When a neutral Ga interstitial in Zr2GaN in P63/mmc (32-atom cell, from the pure elements) is calculated with r2SCAN meta-GGA (remark: doubtful), the ΔE_f is -0.12 eV.